Formula; Symmetry; Functional; Density ρ [g cm⁻³]; Energy above the convex hull of competing phases [meV/atom]; Atomisation energy per atom [eV atom⁻¹]
In2Te5(I); Cc; r2SCAN+rVV10; 5.87; -11; 2.85
triclinic KNa₂B₃O₆; P-1, #2; r2SCAN; 2.41; 14; 5.65